crystal & space group & case & method & mean surface energy [J/m²] & mean tensile surface stress averaged over directions [N/m] \\
\hline
Co21Ge2B6(111) surface & Fm-3m & 7 Co termination above Co and, on the other side, Co termination above Ge & DFT (r2SCAN) & 2.17 & 2.2 \\
TiV3N4 & Pm-3m & (210) surface, ending in V2N2 over TiVN2 and, on the other side, ending in TiVN2 over V2N2 & DFT (r2SCAN) & 2.11 & 2.4 \\
MgMnRh4Ga2 & P4/mmm & (101) surface, ending in MgMn over 2 Rh and, on the other side, ending in 2 Rh over 2 Ga & DFT (r2SCAN) & 2.22 & 2.4 \\
Fe5CoAl6 & P2/m & (001) surface, ending in FeCoAl2 over 2 Al and, on the other side, ending in 2 Al over 2 Fe & DFT (r2SCAN) & 1.88 & 1.5 \\